Calculated properties

We ran GGA-PBEsol on Ni3Sn2Bi2 [Cm] (at 6 GPa) and found that its longest distance from Bi to its first shell of neighbours is 2.751 Å and its change in volume is -5.087 %. We ran GGA-PBEsol on Al5CuNi2Ru2 [P2/m, #10] (-1.2% uniaxial strain along [001]) (remark: doubtful) and found that its uniaxial stress, positive in tension is -2.465 GPa. When Na2SO4-V (+3% biaxial strain in the (001) plane) is calculated with r2SCAN meta-GGA, the mean in-plane stress, positive in tension is 2.503 GPa. We ran r2SCAN meta-GGA on a 2D sheet of Ti2Se3S (+4.5% biaxial strain in its plane) and found that its calculated smallest direct gap is 0.926 eV. We ran GGA-PBE on SnCd2SiN4 [Pc, #7] (+1.5% shear strain between [010] and [001]) and found that its electron effective mass is 0.13 electron masses. We ran r2SCAN meta-GGA on Ni2NH [P-4m2, #115] and found that its calculated band gap is 0.0 eV. We ran GGA-PBEsol on InGaMgO4 [R3m] (remark: without LO-TO splitting) and found that its highest zone-center phonon is 646 cm⁻¹. We ran r2SCAN+rVV10 on ReSSe [P-3m1, #164] (remark: doubtful: it includes the strain energy of another functional's geometry) and found that its formation energy is -0.3 eV per atom.